Computed values

compound	space group	system	method	remark	result
ZrO2(-111) (monoclinic, clean surface)	-	C atom (in C12H10Co2O6; bonded to H, C and 2 Co) of reacted dicobalt hexacarbonyl tert-butylacetylene (rearranged), adsorbed at an areal density of 0.75/nm²	PBEsol ΔSCF on r²SCAN+rVV10 geometries	its lab check passed, but had no case like this; other products may be lower	core-level C 1s binding energy (from the vacuum level of the adsorbate-free surface, calibrated to one measured line) 290.08 eV
Ge	-	N_Ge–Sb_Ge center, at the measured lattice, charge 0, atom: Ge with 1 N at 1.94 Å and 3 Ge at 2.44 to 2.53 Å, 1.9 Å from the defect	r²SCAN ΔSCF	such values missed their lab check; one k-point can split like atoms by about 0.3 eV	core-level Ge 2p binding-energy shift (relative to the perfect crystal) 0.44 eV; initial-state part of the Ge 2p shift (relative to the perfect crystal) 0.33 eV; final-state (screening) part of the Ge 2p shift (relative to the perfect crystal) 0.11 eV
an extra Ti atom in amorphous HfSiO4	-	charge +3, Fermi level at mid-gap, mean over cells' lowest sites	PBEsol on r²SCAN geometries	not checked against measurements; a learned potential made the glass	solution energy (against bulk Ti) -1.32 eV; solution energy (against a free Ti atom) -7.14 eV
fluorinated ZnO(10-10) (wurtzite) with F at 11.9 per nm²	-	surface O atom (bonded to Zn, and to Mo of the adsorbate; 0.9 Å above the adsorbate-free surface's top heavy atom) beside intact adsorbed MoF6, adsorbed at an areal density of 0.75/nm²	HSE06 ΔSCF on r²SCAN+rVV10 geometries	its lab check passed, but had no case like this; the surface is metastable, as it has a lower form; partly dissociated, with a bond stretched by over 18%; at best metastable, as a reacted form is lower; a bond of the surface opens; less sure, as electrons probably drifted into a level that the hole pulls down	core-level O 1s binding energy (from the vacuum level of the adsorbate-free surface, calibrated to one measured line) 538.86 eV; core-level O 1s binding-energy shift (relative to the substrate's own line) 1.62 eV
Cl-terminated Si0.5Ge0.5(100)-(2×1) with one Cl per dimer atom	-	etch step (*Si)GeCl3 + H(g) → *Si• + GeHCl3(g) (H• breaking the last Ge-Si back bond, from the Ge side; once the site has reacted with 2 Cl2), at a site with one Ge that starts bonded to Cl at 2.18, Cl at 2.18, Cl at 2.20, Cl at 2.77 and Si at 2.53 Å, whose 2.53 Å bond breaks, 1.22 nm² cell	r²SCAN+rVV10	includes the strain of a crowded layer; one random arrangement of the alloy	zero-point correction to the adsorption energy before reaction 0.01 eV
RuSi	Pm-3m	Re_Si defect, rich limits from the elemental reference phases or the onset of spontaneous vacancy formation, neglecting secondary compound phases	PBEsol on r²SCAN geometries	not checked against measurements; may not be converged with the cell's size	solution energy (Ru-rich, Re from bulk Re) 2.91 eV; solution energy (Si-rich, Re from bulk Re) 3.83 eV
a-InGaO (In:Ga = 1:5)	-	Ga atom (bonded to 4 O; 3.71 Å from the defect) at an O vacancy holding two H (charge +2; as one H on metal and a hydroxyl; the missing O was bonded to 1 In and 2 Ga; nearest metals Ga at 1.8 Å, Ga at 1.9 Å, In at 2.3 Å, Ga at 3.1 Å and Ga at 3.3 Å)	HSE06 on r²SCAN geometries	such values missed their lab check; a learned potential made the glass	quadrupole coupling C_Q of ⁷¹Ga 32.9 MHz
amorphous In-Zn oxide (In:Zn = 1:1)	-	In atom (bonded to 5 O and 1 H; to 5 O without the defect; 1.92 Å from the defect) at an O vacancy with one H 4.1 Å away (charge -1; as H on metal; the missing O was bonded to 2 In and 2 Zn; the metals nearest to the vacant site are Zn at 1.6 Å, In at 1.8 Å, In at 2.5 Å, In at 3.1 Å and Zn at 3.3 Å)	r2SCAN	not checked against measurements; a learned potential made the glass; metals trap two of the electrons, and in HSE06 such forms are almost never as stable as charge +1; without the cell's charged background, about 0.2 eV higher per unit of positive charge; with the core hole its sign may differ	initial-state In 1s binding-energy shift (relative to its element's mean in the defect-free film) 0.21 eV; initial-state In 1s binding-energy shift (relative to the same atom without the defect) 0.45 eV
near-interfacial C_i defect in the Al2O3-on-4H-SiC(0001) structure	-	1.0 Å into the amorphous Al2O3 from interface 1, the Si face, (0001), of 4H-SiC against Al2O3, bonded to 1 O + 1 Si at charge +2, bonded to 1 Al + 1 H + 1 O + 1 Si at charge -2, Fermi level at the VBM of 4H-SiC, against graphite	HISS	one site in one model; includes a wider rearrangement of the stack; the defect moves or rebonds away from this site; not checked against measurements	formation energy (charge -1) 6.70 eV
bare Ta(110)	-	reaction Cl* + SiMe3* → SiMe3Cl (ligand's removal by a reducing agent's fragment; following SiMe3Cl → SiMe3* + Cl*; the grafted Si is bonded to three Ta of the surface), 1.23 nm² cell	transition-state theory on r²SCAN+rVV10	not checked against measurements; the products lie above the transition state	log10 of the rate constant of crossing the barrier in s⁻¹ (100 °C) -18.5; log10 of the rate constant of crossing the barrier in s⁻¹ (200 °C) -11.7; log10 of the rate constant of crossing the barrier in s⁻¹ (300 °C) -7.3; log10 of the rate constant of crossing the barrier in s⁻¹ (400 °C) -4.2
O vacancy near the SiO2 interface on the polar faces of 4H-SiC (model 3)	-	0.7 Å into the amorphous SiO2 from interface 1, the Si face, (0001), of 4H-SiC against SiO2, total charge 0, reaction: among the atoms of Si-Si + H2, a step that breaks H-H and forms Si-H and Si-H	HISS	one path at one site in one model; a more direct path may be much lower; not checked against measurements	forward barrier 1.27 eV; reverse barrier 3.62 eV
a 6-atom Pd cluster on Ir(111)	-	unreacted with the surface	RPBE	the same calculation in r2SCAN+rVV10 missed its lab check; a larger cell may hold a lower, longer shape	energy of the heaped or upright form less the flat-lying form 1.01 eV
gas-phase reaction Si(NMe2)3(O2CH) → Si(NMe2)3 + O2CH	-	-	a collision-limit estimate on CCSD(T)//PBE0-D3(BJ)	not checked against measurements; a large T1 diagnostic; the program warned about an electronic state	log10 of an upper bound on the high-pressure rate constant in s⁻¹ (200 °C) -39.2; log10 of an upper bound on the high-pressure rate constant in s⁻¹ (300 °C) -28.8; log10 of an upper bound on the high-pressure rate constant in s⁻¹ (400 °C) -21.6
AlN	-	Mg_Al–Zr_Al center, charge +1, spin 1/2, about Cs symmetry, nucleus: Zr with 5 N at 2.03 to 2.91 Å, part of the defect, 5.03 Å from the atom with the most spin	HSE06	the isotropic part is numerically unsure by about 3 MHz; rough, as it's sensitive to the k-mesh; the isotropic part lacks core polarization	isotropic ⁹¹Zr hyperfine coupling a -4.56 MHz
ZnS	P63mc	(0001) surface, wurtzite structure, 18.8 Å slab, with a stepped cut in a cell of 7.62 × 7.62 Å at 60°, on one of the slab's two faces, for the S atom 0.81 Å below the outermost atom	r2SCAN	may depend on the slab's thickness	Bader charge -0.97 e; shortest S-Zn distance (the lower of its 2 distinct values) 2.272 Å; shortest S-Zn distance (the higher of its 2 distinct values) 2.273 Å
a-InZnO (In:Zn = 1:5)	-	H atom (neighbours Zn at 1.75 Å (which has 2 O), Zn at 1.87 Å (3 O); nearest O at 2.94 and 3.02 Å) at an O vacancy holding one H (charge 0; as H on metal; the missing O was bonded to 1 In and 3 Zn; nearest metals Zn at 1.7 Å, Zn at 2.0 Å, Zn at 2.2 Å, In at 2.7 Å and Zn at 3.2 Å)	LAK on r²SCAN geometries	a learned potential made the glass	net s spin on the atom (in its PAW sphere) 0.030 electrons